Simulation summary

4H-SiC (space group P63mc), Ca on Si's site, 4H polytype, charge 0, spin 1, on the quasi-cubic site of Si, about Cs symmetry, nucleus: Si with 4 C at 1.87 to 1.89 Å, 4.49 Å from the atom with the most spin, mean of 2 alike by PBEsol on HSE06 geometries (remark: the isotropic part lacks core polarization) → isotropic hyperfine interaction with the ²⁹Si nucleus -4.50 MHz, ²⁹Si anisotropic hyperfine parameter b (with A∥ = a + 2b) -0.97 MHz
diamond cubic Si (space group Fd-3m), Ge–Te defect pair (Ge(Si)–Te(Si)), charge +1, spin 1/2, about C3v symmetry, nucleus: Si with 3 Si at 2.33 to 2.34 Å and 1 Te at 2.64 Å, 4.39 Å from the atom with the most spin, mean of 3 alike by HSE (remark: probably depends on the cell's size; sensitive to the k-mesh; the isotropic part lacks core polarization) → isotropic hyperfine interaction with the ²⁹Si nucleus -8.85 MHz, ²⁹Si anisotropic hyperfine parameter b (with A∥ = a + 2b) -8.79 MHz